Simulation summary

beta-Si3N4 (P63/m), Sb on N's site, charge -3, spin 1/2, on the N site with 3 Si at a mean 1.74 Å, about C1 symmetry, nucleus: N with 3 Si at 1.71 to 1.82 Å, 4.61 Å from the atom with the most spin
functional: r2SCAN on HSE06 geometries
remark: this charge is never the stable one; in a test radical the isotropic part was over 25% off the all-electron value
isotropic hyperfine parameter A_iso of ¹⁴N: 12.4 MHz
¹⁴N anisotropic hyperfine constant b (A∥ = a + 2b): 1.24 MHz